{"compound": "bare monoclinic HfO2(-111)", "system": "N atom (bonded to 2 C and Si, and to Hf of the surface; one of 2 alike) of intact adsorbed SiH(NMe2)3, coverage 0.76 per nm²", "method": "HSE06 ΔSCF on r2SCAN+rVV10 geometries", "remark": "its lab check passed, but had no case like this", "binding energy E_b of the nitrogen 1s level with respect to the vacuum level of the surface without adsorbates (calibrated to one measured line) [eV]": 404.01}
{"compound": "otherwise clean GaAs(110)", "system": "reaction H* + H* → H2(g) (recombinative desorption) at two bonded surface atoms (Ga-H and Bi-H), 1.35 nm² cell", "method": "rev-vdW-DF2//r2SCAN+rVV10", "remark": "r2SCAN+rVV10 missed its lab check on barriers", "E_act [eV]": 0.62, "reverse barrier height with respect to the products in their adsorbed state [eV]": 1.26}
{"compound": "a-InGaZnO (In:Ga:Zn = 5:1:3)", "system": "Zn atom (neighbours O at 1.95, 1.99, 2.01 and 2.01 Å; nearest metal In at 3.07 Å; 2.89 Å from the defect) at an O vacancy (charge +2; the missing O was bonded to 2 In and 1 Ga; nearest metals In at 1.4 Å, In at 2.5 Å, Zn at 2.9 Å, Ga at 3.0 Å and Zn at 3.3 Å)", "method": "DFT (r2SCAN)", "remark": "such values missed their lab check; a learned potential made the glass; includes a lasting rearrangement of the glass", "⁶⁷Zn C_Q [MHz]": -13.3, "asymmetry parameter of the nuclear quadrupole interaction": 0.64}
{"compound": "a-InGaZnO (In:Ga:Zn = 2:3:1)", "system": "Ga atom (bonded to 5 O; 3.78 Å from the defect) at interstitial H (charge -1; as a hydroxyl; nearest metals Ga at 2.5 Å, In at 2.6 Å, In at 2.7 Å, In at 3.0 Å and In at 3.2 Å)", "method": "DFT (r2SCAN)", "remark": "not checked against measurements; a learned potential made the glass; it may ionize in a larger cell; metals trap two of the electrons, and in HSE06 such forms are almost never as stable as charge +1; without the cell's charged background, about 0.2 eV higher per unit of positive charge; with the core hole its sign may differ", "initial-state contribution to the Ga 1s binding energy shift from the average over Ga atoms in the defect-free film [eV]": 0.17, "initial-state Ga 1s core-level binding energy shift relative to the same atom in the defect-free structure [eV]": 0.14}
{"compound": "first activated complex formed when an aqueous OH⁻ ion breaks the silicon–oxygen bond of the SiO2 model compound Si(OH)F2-OSiH3", "system": "6 further explicit waters, etchant at 1 mol/L, associative path; at this point: Si-O forms", "method": "B3LYP-D4/C-PCM", "internuclear distance of the scissile Si–O bond to the leaving group [Å]": 1.648, "unsigned wavenumber of the imaginary mode [cm^-1]": 115, "interatomic distance r(Si-O) for the developing bond [Å]": 2.174, "angle between the forming bond and the leaving-group bond [deg]": 81}
{"compound": "reaction Si2H6* → 2 SiH3* on Si-terminated tetragonal WSi2(112) precovered with 4.8 CH3 per nm²", "system": "lateral cell area: 1.24 nm²", "method": "optB88-vdW//rev-vdW-DF2", "remark": "the same calculation in rev-vdW-DF2 missed its lab check on clean surfaces' barriers; the barrier may be too high, as the path starts above the reactants' lowest state; the layer rearranges into a higher form than its reference, and a lower one may exist", "activation energy (E_a) relative to the adsorbed reactant state [eV]": 1.78, "transition-state energy relative to the separately adsorbed products [eV]": 1.68, "E_TS relative to the gas-phase reactant [eV]": 1.44, "difference in gas-referenced transition-state energy between the covered and clean surfaces (covered − clean) [eV]": 1.25}
{"compound": "amorphous ZnSnO3", "system": "reaction Zn-O + H2O → Zn-OH + H-O of one molecule with one Zn-O bond, at one 2 Å bond picked for a low transition state, with the attacked Zn bonded to 4 O, and the leaving O to 2 Zn and 1 Sn at angles of 97° and 125° to the bond", "method": "rev-vdW-DF2 on r2SCAN+rVV10 geometries", "remark": "barely checked against measurements; a learned potential made the glass; other bonds change too; probably about 0.2 eV too low, to judge by coupled cluster on molecules; the search is unsure in glasses with a metal; includes the molecule's move from another atom, where it may react more easily", "activation energy relative to the molecule's lowest-energy state next to the bond [eV]": 0.51}
{"compound": "hydroxylated bixbyite Y2O3 (111) bearing 3.1 bridging OH/nm²", "system": "reaction OH* + N2H4 → NHNH2* + H2O (surface group's replacement), lateral cell size 1.94 nm²", "method": "HSE06-D3(BJ)//r2SCAN+rVV10", "calculated band gap of the thin slab before the reaction step (surface states included) [eV]": 4.64, "vacuum-referenced highest occupied level of the unreacted slab [eV]": -5.83, "lowest unoccupied orbital energy of the unreacted slab on the vacuum scale [eV]": -1.19, "calculated thin-slab band gap including surface states after the reaction and removal of any gaseous product [eV]": 4.59, "vacuum-referenced highest occupied level of the reacted slab once any volatile product has desorbed [eV]": -5.68, "slab LUMO energy relative to vacuum after the reaction step (any gaseous product removed) [eV]": -1.09}
{"compound": "clean Rh(111)", "system": "reaction Me* → CH2* + H* (ligand's decomposition on a metal; following CH4 → Me* + H), lateral cell area of 0.99 nm²", "method": "r2SCAN+rVV10", "remark": "r2SCAN+rVV10's magnetism here may be an artefact", "E_a (relative to the path's starting point) [eV]": 0.41, "reverse barrier [eV]": 0.56}
{"compound": "α-Al2O3", "space_group": "R-3c", "system": "Ru on Al's site, charge +2, spin 3/2, about C3 symmetry, nucleus: Al with 6 O at 1.84 to 1.96 Å, 3.33 Å from the atom with the most spin, mean of 3 alike", "method": "hybrid DFT (HSE06)", "²⁷Al quadrupolar coupling constant [MHz]": -2.33, "nuclear quadrupole coupling asymmetry η": 0.73, "N↑ − N↓ in the atom's Voronoi cell [electrons]": 0.004, "net s-electron spin within the atom's projector augmented-wave sphere [electrons]": 0.001, "integrated p spin density inside the atomic PAW sphere [electrons]": 0.002, "d-projected spin magnetization within the atom's PAW sphere [electrons]": 0.002}
{"compound": "gallium nitride", "system": "cadmium dopant on a gallium site paired with a magnesium dopant on a gallium site, charge -1, spin 1/2, about Cs symmetry, nucleus: N with 3 Ga at 1.90 to 1.93 Å and 1 Cd at 2.15 Å, 3.49 Å from the atom with the most spin, mean of 2 alike", "method": "hybrid DFT (HSE06)", "¹⁴N isotropic hyperfine coupling constant [MHz]": 2.75, "dipolar hyperfine coupling T of ¹⁴N (A∥ = A_iso + 2T) [MHz]": 3.25, "e²Qq/h (¹⁴N) [MHz]": -0.58, "nuclear quadrupole coupling asymmetry η": 0.77, "N↑ − N↓ in the atom's Voronoi cell [electrons]": 0.060, "net s-electron spin within the atom's projector augmented-wave sphere [electrons]": 0.002}
{"compound": "tantalum nitride", "space_group": "P-6m2", "system": "vacancy-mediated indium diffusion, N-substitutional, in a pair with V_N, rich limits at Δμ_i = 0 or zero vacancy formation energy, whichever is reached first, without other compounds", "method": "DFT (r2SCAN)", "remark": "this method missed its lab check; may not be converged with the cell's size; a structure wasn't relaxed in its final electronic state; diffusion in real samples may be far faster", "Q with thermal equilibrium vacancies (Ta-rich limit) [eV]": 5.78, "Q with thermal equilibrium vacancies (N-rich limit) [eV]": 8.43}